Simulation summary

r2SCAN+U gives FeNiO<sub>5</sub>P in Pnma a bulk modulus B of 153 GPa.

r2SCAN+rVV10 gives Mn<sub>3</sub>Rb<sub>2</sub>Se<sub>4</sub> in Ibam a bulk modulus B of 28 GPa.

r2SCAN+rVV10 predicts that ordered Hg<sub>0.75</sub>Cd<sub>0.25</sub>Te in Pmn2<sub>1</sub> has a bulk modulus B of 42 GPa.

r2SCAN meta-GGA gives Mg6AuBi2 in P-62m a bulk modulus B of 49 GPa.

r2SCAN meta-GGA predicts that CaNi5P2 in Immm has a bulk modulus B of 147 GPa.

r2SCAN meta-GGA predicts that Cr2MnGeN in Pmm2 has a bulk modulus B of 110 GPa.

r2SCAN+rVV10 predicts that CsTlBr<sub>4</sub> (cesium tetrabromothallate(III)) in P2<sub>1</sub>2<sub>1</sub>2<sub>1</sub> has a bulk modulus B of 12 GPa.

r2SCAN+U predicts that Ge<sub>2</sub>MgNiO<sub>6</sub> in C2/c has a bulk modulus B of 122 GPa.

r2SCAN meta-GGA gives AgIn<sub>5</sub>Ti<sub>4</sub> in P4/mmm a bulk modulus B of 90 GPa.

r2SCAN meta-GGA gives GaLa<sub>2</sub>Ru<sub>2</sub>Sn in Cm a bulk modulus B of 73 GPa.

r2SCAN+rVV10 gives BaPdPtSb<sub>2</sub> in I4/mmm a bulk modulus B of 89 GPa.

r2SCAN+rVV10 predicts that Al<sub>2</sub>Mg<sub>3</sub>Se<sub>6</sub> in R3 has a bulk modulus B of 38 GPa.